DFT results

r²SCAN gives substitutional palladium on the cobalt site (Pd_Co) (next to 8 Si) in VCo3Si5 (space group I-4m2, #119) (on 1 of 12 sublattice sites) a ΔE_sub of 0.15 eV.

PET-OMat-S (machine-learned potential) gives substitutional chromium on the antimony site (CrSb) (3-fold site) in Sb4Te3 (space group R-3m, #166) (on 1 of 16 sublattice sites) a ΔE_sub of 1.25 eV.

rev-vdW-DF2 gives substitutional nitrogen on the sulfur site (NS) in HfSTe (space group P21/m, #11) (on 1 of 8 sublattice sites) a ΔE_sub of 0.34 eV.

GGA-PBEsol gives substitutional zirconium on the hafnium site (ZrHf) (15-fold site) in Hf2TiPd4As4 (space group P1, #1) (on 1 of 6 sublattice sites) a ΔE_sub of -0.30 eV.

r2SCAN+D3(BJ)-ATM gives La substituting for Ta in alpha-Ta2C (space group P-3m1) (1 in 18) a ΔE_sub of 4.66 eV.

DFT-LDA predicts that substitutional silicon on the nitrogen site (SiN) (next to 1 Al and 3 Ga) in ordered Ga0.75Al0.25N (space group Pmm2, #25) (on 1 of 16 sublattice sites) (remark: doubtful: it includes the strain energy of another functional's geometry) has a ΔE_sub of 6.24 eV.

r2SCAN+rVV10 gives substitutional manganese on the magnesium site (MnMg) in zinc blende magnesium selenide (on 1 of 27 sublattice sites) a ΔE_sub of 1.09 eV.

HSE gives substitutional germanium on the arsenic site (GeAs) in Cs2SrCdAs2 (space group P-4m2, #115) (on 1 of 16 sublattice sites) a ΔE_sub of 1.93 eV.

r²SCAN gives Tc substituting for Mn in a sheet of Mn2CoO6 (1 in 8) (remark: doubtful) a ΔE_sub of 1.29 eV.

r²SCAN gives Cd substituting for Zn in defect chalcopyrite ZnGa2Se4 (space group I-4) (1 in 5) a ΔE_sub of 0.20 eV.

r2SCAN+D3(BJ) predicts that substitutional phosphorus on the sulfur site (PS) (site 1 of 3) in NbW3S3Se5 (space group P3m1, #156) (on 1 of 9 sublattice sites) has a ΔE_sub of 1.82 eV.

DFT-LDA predicts that substitutional aluminum on the indium site (Al_In) (site 1 of 2) in monoclinic indium vanadate (space group C2/m, #12) (on 1 of 4 sublattice sites) (remark: doubtful: it includes the strain energy of another functional's geometry) has a ΔE_sub of -3.24 eV.

MACE-MPA-0 (machine-learned potential) predicts that Hf substituting for La in BaLa2O4 (space group Fd-3m) (1 in 8) has a ΔE_sub of -0.45 eV.

r2SCAN+SOC gives substitutional niobium on the molybdenum site (NbMo) (site 2 of 4) in TiMo7 (space group P4/mmm, #123) (on 1 of 28 sublattice sites) a ΔE_sub of -0.12 eV.

GGA-PBEsol gives substitutional copper on the silver site (CuAg) (site 2 of 2) in KAgCdSe2 (space group P-1, #2) (on 1 of 6 sublattice sites) a ΔE_sub of -0.03 eV.

mBEEF gives substitutional manganese on the magnesium site (MnMg) (next to 4 Ir, 4 Mg and 3 Si) in ordered Mg1.5Zn0.5IrSi (space group P3m1, #156) (on 1 of 12 sublattice sites) (remark: doubtful: it includes the strain energy of another functional's geometry) a ΔE_sub of 0.35 eV.

HSE gives substitutional antimony on the gallium site (SbGa) in Ti2GaN (space group P63/mmc, #194) (on 1 of 8 sublattice sites) a ΔE_sub of 0.67 eV.

r2SCAN+rVV10 gives substitutional platinum on the nickel site (PtNi) in Ir2NiCu2Al3 (space group Cmm2, #35) (on 1 of 4 sublattice sites) (remark: doubtful: it includes the strain energy of another functional's geometry) a ΔE_sub of -0.34 eV.

r2SCAN+SOC gives substitutional nitrogen on the carbon site (NC) (site 1 of 3) in Ta4Nb2C3 (space group P3m1, #156) (on 1 of 12 sublattice sites) (remark: doubtful: it includes the strain energy of another functional's geometry) a ΔE_sub of -0.74 eV.

WC gives Pb substituting for Bi in La5Rh2Bi (space group Fmmm) (1 in 4) (remark: doubtful: it includes the strain energy of another functional's geometry) a ΔE_sub of 0.63 eV.

GGA-PBEsol predicts that substitutional cadmium on the copper site (CdCu) in KNaCuAs (space group P21/m, #11) (on 1 of 8 sublattice sites) has a ΔE_sub of 0.55 eV.

HSE predicts that substitutional cadmium on the calcium site (CdCa) in rock salt calcium oxide (on 1 of 16 sublattice sites) (remark: doubtful: it includes the strain energy of another functional's geometry) has a ΔE_sub of 3.82 eV.

r2SCAN+SOC gives substitutional selenium on the tellurium site (SeTe) in Hf3S5Te (space group P3m1, #156) (on 1 of 4 sublattice sites) (remark: doubtful: it includes the strain energy of another functional's geometry) a ΔE_sub of -0.98 eV.

r²SCAN predicts that substitutional antimony on the platinum site (SbPt) in Pt2B (space group P63/mmc, #194) (on 1 of 16 sublattice sites) has a ΔE_sub of 0.80 eV.